Simulation summary

* K2HfSe3 in P-31m, gap: G0W0: G₀W₀@r²SCAN calculated lowest direct QP bandgap (G0W0, before subtracting the exciton binding energy) 3.38 eV